Simulation summary

formula  symmetry  functional  remark  result
Ag4Ti2S2Te3Se  P1  DFT (PBEsol)  -  density 5.953 g/cm³; mean distance to the nearest neighbour 2.434 Å; lattice constant a 6.884 Å; lattice constant b 6.987 Å; lattice constant c 7.025 Å; mean distance from the Ti site to its 4 nearest neighbours 2.427 Å
TiNiCo5  P4/mmm  DFT (r2SCAN)  doubtful  density 7.768 g/cm³; mean distance to the nearest neighbour 2.388 Å; lattice constant a 3.470 Å; lattice constant c 7.125 Å; mean distance from the Co site to its first shell of neighbours 2.515 Å